First-principles data

PBEsol gives rhombohedral AgTmS2 (R-3m, No. 166) (remark: doubtful) a density of states within about 0.2 eV of the Fermi energy of 2.190 states/eV per atom. r2SCAN gives Ni2PbGa2 (P63/mmc) a density of states within about 0.2 eV of the Fermi energy of 0.386 states/eV per atom, a stiffness matrix element C11 of 140.0 GPa, a stiffness matrix element C12 of 91.45 GPa, a stiffness matrix element C13 of 85.79 GPa, a stiffness matrix element C33 of 162.5 GPa and a stiffness matrix element C44 of 71.13 GPa.